Computed values

1. Cr2FeC (#62): GGA-PBE largest atomic moment 1.01 μB, magnetisation 0.00 T, size of the spin polarisation at Fermi level 0.0 %, lead of parallel spins over the best other order -11 meV per magnetic atom
2. CsCoCrCl6 (F-43m): r²SCAN+U largest atomic moment 2.85 μB, magnetisation 0.30 T, lead of parallel spins over the best other order 16 meV per magnetic atom
3. Co2SiSe4 (#50): r²SCAN+rVV10 largest atomic moment 2.16 μB, magnetisation 0.00 T, lead of parallel spins over the best other order -151.7 meV per magnetic atom
4. GdMg7 (R-3m): GGA-PBE largest atomic moment 7.19 μB, magnetisation 0.00 T, size of the spin polarisation at Fermi level 0.0 %, lead of parallel spins over the best other order -28.3 meV per magnetic atom